[DFT (r2SCAN)] Ge (Fd-3m) with Se on 3.12% of the Ge sites (1.4×10²¹ cm⁻³), periodic array of neutral dopants, at the undoped r2SCAN lattice, no spin-orbit coupling, conduction band edge taken at L (remark: not checked against measurements; its carriers are neither clearly free nor bound): energy of the conduction valley at Γ relative to the band edge (undoped host) = -0.062 eV, energy of the conduction valley at 0.81 of the way from Γ to X relative to the band edge (undoped host) = 0.346 eV
[TASK on r2SCAN geometries] GaAlAs2 (P-4m2) with Cd on 6.25% of the Al sites (6.8×10²⁰ cm⁻³), ordered alloy, periodic array of neutral dopants, at the undoped r2SCAN lattice, no spin-orbit coupling (remark: not checked against measurements): energy of the conduction valley at Γ relative to the band edge (undoped host) = 0.160 eV, change on doping in the energy of the conduction valley at Γ relative to the band edge = -0.010 eV, energy of the conduction valley at 0.94 of the way from Γ to M relative to the band edge (undoped host) = 0.352 eV, change on doping in the energy of the conduction valley at 0.94 of the way from Γ to M relative to the band edge = 0.031 eV